PBEsol predicts that Ba8ZnGa2 (space group C2/m) has a formation energy of -0.17 eV per atom. HSE06 gives a neutral calcium-site vacancy in Ga4CoCa (space group P21/m, monoclinic) (24 atoms per supercell, pure elements as reference) (remark: doubtful: it includes the strain energy of another functional's geometry) a formation energy of 2.85 eV.